Computed values

formula	symmetry	case	functional	remark	result
Ru2Ge	P63/mmc	at 4.5 GPa	r²SCAN+rVV10	-	magnetization M 0.43 μ_B/atom
rhombohedral perovskite cesium germanium tribromide	-	-	PBEsol+D3	doubtful: this method may have relaxed the cell to another structure than the given one	C33 49.34 GPa; C44 23.33 GPa; isotropic Poisson ratio (VRH) 0.261; speed of sound (longitudinal, polycrystalline) 3.509 km s⁻¹; transverse acoustic velocity vT in polycrystalline form 1.996 km s⁻¹; θD from elastic constants 206.9 K